Computed values

DFT-r2SCAN predicts that a Bi$_{5}$Y$_{9}$O$_{5}$(001) slab [P4/n, #85] has a non-dissociative H$_{2}$ adsorption energy with the r2SCAN functional of -0.17 eV.

DFT-r2SCAN gives TiZr$_{3}$N$_{5}$ [Cm, #8] a V/N of 13 Å³ per atom.

DFT-r2SCAN predicts that RbGaO2 [Pbca] has a volumetric mass density of 4.80 g/cm3, an E$_{hull}$ (compound itself excluded from the hull) of -84 meV atom⁻¹ and an energy of cohesion of 4.33 eV/atom.

r2SCAN+rVV10 gives TiPdBa$_{2}$O$_{6}$ [Fm$\bar{3}$m, #225] a ΔE$_{f}$ of -2.6 eV/atom.

DFT-r2SCAN gives BeB12H12 [P42/m] a volumetric mass density of 1.25 g/cm3, an E$_{hull}$ (compound itself excluded from the hull) of 37 meV atom⁻¹ and an energy of cohesion of 4.42 eV/atom.

DFT-r2SCAN predicts that a Tl$_{4}$Au$_{2}$Ca$_{5}$(310) slab [Pbam, #55] has a surface energy of 0.8 J/m^2.

HSEsol predicts that Li4CaMg2Si2N6 [P-1] has a theoretical E$_{g}$^dir of 4.47 eV, a volumetric mass density of 2.76 g/cm3 and an E$_{hull}$ (compound itself excluded from the hull) of 32 meV atom⁻¹.

DFT-r2SCAN gives BeSi$_{16}$C$_{13}$N$_{2}$ [Pm, #6] a volumetric mass density of 3.17 g/cm3 and an energy of cohesion of 6.06 eV/atom.